First-principles data

formula, space group, system, theory, remark, result
Zr3Ru2Ir, P4/mmm, -, r²SCAN+rVV10, doubtful: it includes the strain energy of another functional's geometry, formation energy -0.78 eV per atom
MnRhZn2, P4/mmm, -, GGA-PBEsol, -, elastic stiffness constant C11 198.2 GPa; elastic stiffness constant C12 130.9 GPa; elastic stiffness constant C13 136.8 GPa; elastic stiffness constant C33 169.2 GPa; elastic stiffness constant C44 99.67 GPa; frequency of the highest optical mode at Γ in the computed cell 253.8 1/cm
Zr2SiGe3, Amm2, -, WC, -, DOS within ~0.4 eV of EF 0.772 states/eV per atom
Mg2CoCd3, "R-3m, no. 166", -, r²SCAN, doubtful, formation energy 0.08 eV per atom
TaAgCu2, I4/mmm, -, EAM (force field), -, Debye temperature from elastic wave velocities 226.6 K
W2IrPt, "Pmm2, no. 25", 1 + 1 superlattice, GGA-PBEsol, -, atomic volume 14.9 Å³ per atom
CoNiPt2, "Pmmm, no. 47", 1 + 1 superlattice, PET-OMat-S (machine-learned potential), -, atomic volume 13.4 Å³ per atom
CrHfCN, "I-4m2, no. 119", 1 + 1 superlattice, GGA-PBEsol, -, theoretical density 10.32 g cm⁻³; nearest-neighbor distance averaged over all atoms 2.118 Å; a-axis length 4.373 Å; c-axis length 8.632 Å; average bond length from N to its 6 closest atoms 2.177 Å; average bond length from C to its 6 closest atoms 2.178 Å
Sc2C3N6, "C2/m, no. 12", -, PET-OMAD-S (machine-learned potential), -, compression modulus 120 GPa
FeCo2Zn, "Fm-3m, no. 225", -, WC, -, computed band-gap energy 0.00 eV
W4B3C3, "C2/m, no. 12", 2 + 2 superlattice, PET-OMat-S (machine-learned potential), -, formation energy 0.28 eV per atom
PdCuSe4, "P2/m, no. 10", -, r²SCAN, -, theoretical density 6.223 g cm⁻³; nearest-neighbor distance averaged over all atoms 2.399 Å; a-axis length 5.011 Å; cell parameter along the b axis 3.667 Å; c-axis length 7.056 Å; lattice angle β of the conventional cell 90.82 °